Task: estimate the r²SCAN result for NiAs-type PtSn.
Answer: shear modulus 49 GPa and Young's modulus 133 GPa